r²SCAN+rVV10 run on a-HfO₂ with a surface OH coverage of 6.7 per nm², reaction O-H* + HfCp(OMe)3 → O-Hf(OMe)3* + CpH (HfCp(OMe)3 = (cyclopentadienyl)trimethoxohafnium) at a full inhibitor layer of acetic acid (bound by AcOH + OH* → C2H3O2* + H2O; 6.7 per nm²), less one molecule per cell,, 1.19 nm² cell (remark: not checked against measurements; a surface atom is drawn up, over an unknown barrier; an unconfirmed saddle; one patch of a glass that a learned potential made) finished: transition-state energy relative to the separated reactants = 0.70 eV, activation energy Ea referenced to the adsorbed state = 1.61 eV, shift of the transition-state energy by the inhibitor, inhibited less uninhibited surface, each at its best site = 2.36 eV
rev-vdW-DF2//r²SCAN+rVV10 run on W (110), bare, reaction HfCl4 → HfCl3* + Cl* at a full inhibitor layer of butylsilane (bound by SiH3(nBu) → SiC4H11* + ½ H2; 4.7 per nm²), less one molecule per cell,, 1.48 nm² cell (remark: not checked against measurements; from a constrained structure, not a true saddle; the reference layer relaxed to a lower form; the top may be a constrained point on the way into the layer) finished: transition-state energy relative to the separated reactants = 0.10 eV, shift of the transition-state energy by the inhibitor, inhibited less uninhibited surface, each at its best site = 2.72 eV